Simulation summary

Hf4Rh3Zn (space group I4/mmm), (100) surface, 11.6 Å film; r²SCAN+SOC (remark: doubtful: it includes the strain energy of another functional's geometry); surface energy σ 1.65 J m-2